## otherwise H-covered Si(001)-2×1, with one C atom in the nearest like top site that isn't bonded to the site, reaction Cl* + H* → HCl(g) (recombinative desorption) at the two atoms of one dimer (Si-Cl and Si-H), 2.36 nm² cell
r2SCAN+rVV10 results
remark: this method missed its lab check on barriers; the saddle may be that of another motion
activation barrier: 2.78 eV
reverse barrier (from the adsorbed products): 0.00 eV
overall barrier (largest rise from any state to a later one, desorption included): 3.03 eV

## wurtzite AlN with 12.5% Mg and 12.5% Hf on the cation sublattice, zero pressure, one Al36Mg6Hf6N48 SQS, single-domain state
DFT-LDA results
remark: the same calculation in r2SCAN+rVV10 missed its lab check
piezoelectric constant d33: 19.2 pm/V
piezoelectric constant d31: -6.8 pm/V
piezoelectric constant d15: -2.9 pm/V
piezoelectric constant d33,f of a clamped film (along c): 11.61 pm/V

## surface reaction CO2_ads → CO_ads + O_ads on Mo(110) with 5.3 × 10¹⁴ cm⁻² of preadsorbed C, slab cell with a surface area of 1.12 nm²
rev-vdW-DF2 results
remark: this method missed its lab check on clean surfaces' barriers; the surface itself rearranges; the layer rearranges into a lower form than its reference; the layer has a lower arrangement that the search missed
reverse activation barrier from the separately adsorbed products: 1.83 eV

## elementary step CH3CHCHC(CH3)O* + * → CH3CCHC(CH3)O* + H* on CoSi2(111) with Si termination
harmonic transition-state theory on r2SCAN+rVV10//rev-vdW-DF2 results
remark: the same calculation in rev-vdW-DF2 missed its lab check on barriers
log10 of the forward rate constant in s⁻¹ (200 °C): 8.0
log10 of the forward rate constant in s⁻¹ (300 °C): 8.9
log10 of the forward rate constant in s⁻¹ (400 °C): 9.6
log10 of the backward rate constant in s⁻¹ (300 °C, per site at unit coverages): 10.3
log10 of the reaction probability per collision from the gas (300 °C): 0.0

## (2×1) phase of Cl-covered Si(001), reaction Ge2H6(g) + Cl* → GeH3* + GeH3Cl(g) (exchange with a surface group; the two bonds swap partners) at a surface Si atom, in-plane supercell area 2.36 nm²
RPBE//r2SCAN+rVV10 results
remark: not checked against measurements
adsorption energy before reaction (negative if bound): 0.15 eV
reaction energy (from the separated reactants to the separated products, at the best site found): 0.25 eV

## a-InGaZnO4, Ga atom (bonded to 4 O; 3.15 Å from the defect) at interstitial H (charge -1; as H on metal; nearest metals Zn at 1.8 Å, In at 2.0 Å, Ga at 2.8 Å, Ga at 3.1 Å and In at 3.2 Å)
r2SCAN meta-GGA results
remark: not checked against measurements; a learned potential made the glass; usually not the lowest form at this charge; without the cell's charged background, about 0.2 eV higher per unit of positive charge; with the core hole its sign may differ
initial-state Ga 1s binding-energy shift (relative to its element's mean in the defect-free film): -0.04 eV
initial-state Ga 1s binding-energy shift (relative to the same atom without the defect): 0.14 eV

## one adsorbed aluminum atom on the (110) surface of Al
transition-state theory on PBEsol with r2SCAN+rVV10's prefactor results
remark: the same calculation in r2SCAN+rVV10 missed its lab check on barriers
rate per path of hopping in the second easiest direction (25 °C): 0.00049 s⁻¹
rate per path of hopping in the second easiest direction (100 °C): 0.78 s⁻¹
rate per path of hopping in the second easiest direction (250 °C): 3500 s⁻¹
rate per path of hopping in the second easiest direction (400 °C): 370000 s⁻¹

## Cl on O's site in amorphous Ga2O3, at an O site originally bonded to Ga at 1.81 Å, Ga at 1.87 Å, Ga at 1.92 Å
HISS results
remark: a learned potential made the glass; not checked against measurements; one site in one model
reaction energy of filling the O vacancy (negative if favourable) (from ½Cl2, charge 0 when empty and +1 when filled, Fermi level at the conduction band minimum): 0.76 eV
reaction energy of filling the O vacancy (negative if favourable) (from ½Cl2, charge +2 when empty and +1 when filled, Fermi level at the conduction band minimum): -0.96 eV